DFT results

1. C2 Hf1 Nb1 W1 (R3m): HSE calculated bandgap 0.00 eV
2. Ba1 Pt1 Sr1 (I4mm): DFT-LDA (remark: doubtful) average Fermi velocity 2.956 10⁵ m/s
3. Ag2 Hf1 Pt1 (I4/mmm): GGA-PBEsol orientationally averaged ρλ figure of merit 17.93 10⁻¹⁶ Ω m², bulk resistivity × MFP, basal plane 13.38 10⁻¹⁶ Ω m², ρ_0 × λ (∥ c) 56.20 10⁻¹⁶ Ω m², Poisson's ratio (Voigt–Reuss–Hill average) 0.357, polycrystalline longitudinal elastic wave velocity v_l 4.071 km/s, transverse acoustic velocity v_T in polycrystalline form 1.919 km/s
4. C2 La1 Sb1 Y1 (I4mm): MACE-MPA-0 (machine-learned potential) formation energy per atom 0.30 eV/atom
5. MnZnSe2 (P-4m2): r2SCAN+rVV10 (remark: not the ground state) V/N 23.1 A^3/atom
6. Pb5 Sr1 Te6 (C2/m), pressure: 4.5 GPa: AM05 V/N 31.4 A^3/atom
7. Ga5P4As (I-4): PET-OMat-S (machine-learned potential) bulk modulus 72 GPa
8. Br4 Cs3 Rb1 (Cmmm): r²SCAN lowest optical-branch frequency at the BZ center (negative for an imaginary mode) 25.00 1/cm, mean high-frequency relative permittivity 2.438, orientationally averaged refractive index in the long-wavelength limit 1.561
9. Al2 Pt2 Rh1 Ru1 (P-4m2): optB86b-vdW formation energy per atom -0.13 eV/atom
10. Cd1 Sb4 Sn2 Zn1 (I-4): HISS V/N 32.6 A^3/atom
11. defect chalcopyrite ZnAl2Te4: GGA-PBEsol (remark: without LO-TO splitting) maximum zone-center phonon frequency (no LO-TO splitting) 324 1/cm
12. As6 B1 Ga5 (Pmm2): r²SCAN a 3.897 Å, lattice constant b 11.73 Å, c lattice constant 5.532 Å, mass density 5.311 g/cc, mean NN distance 2.327 Å
13. Zr2Au2GaAl (P-6m2): DFT-LDA (remark: doubtful: it includes the strain energy of another functional's geometry) formation energy per atom -0.63 eV/atom
14. Na2ScAsS4 (P2/m): RS-DDH calculated bandgap 2.29 eV
15. Ru3 Ta1 Ti1 (Cmcm): rev-vdW-DF2 density of states N(E) averaged over approximately E_F ± 0.2 eV 0.473 states/eV per atom
16. LaInSi2 (P-3m1), -4.5% biaxial strain in the (11-20) plane: GGA-PBEsol density of states N(E) averaged over approximately E_F ± 0.2 eV 0.358 states/eV per atom, E_strained − E_unstrained 38.19 meV/atom, mean in-plane stress (negative in compression) -6.082 GPa
17. K2 Li1 Na1 S1 Se1 (Pmm2), -1% equibiaxial strain in (100): GGA-PBEsol lowest optical-branch frequency at the BZ center (negative for an imaginary mode) 79.30 1/cm, mean high-frequency relative permittivity 3.835, orientationally averaged refractive index in the long-wavelength limit 1.958
18. Hg3 Se1 Te3 Zn1 (Pmm2), +2.4% equibiaxial strain in (001): HISS calculated bandgap 0.57 eV
19. Sc2SSe2 (Immm): PET-OMat-S+D3(BJ) (machine-learned potential) V/N 22.2 A^3/atom
20. FeB-type TiSi (Pnma): r²SCAN electrical resistivity at 300 K 20.7 micro-ohm cm; vs experiment: resistivity = 63 μΩ cm (orthorhombic)
21. C54 TiGe2 (Fddd): SOGGA density of states N(E) averaged over approximately E_F ± 0.2 eV 0.359 states/eV per atom
22. Y2InN (P63/mmc): AM05 (remark: doubtful: it includes the strain energy of another functional's geometry) formation energy per atom -1.09 eV/atom
23. C1 Cu2 La1 Ru2 (P4/mmm): HSE formation energy per atom -0.11 eV/atom
24. Lu1 O4 Sb1 (P2/c): PET-OMAD-S (machine-learned potential) lowest optical-branch frequency at the BZ center (negative for an imaginary mode) 89.24 1/cm